First-principles data

Calculations on Cr2 O4 Sr1 (P2$_1$/m, #11) with r2SCAN+rVV10 yield a net spin moment of 0.00 Bohr magnetons per atom. Calculations on C1 Ce2 N2 O2 (P$\bar{3}$m1, #164) with DFT-r2SCAN yield a net spin moment of 0.00 Bohr magnetons per atom.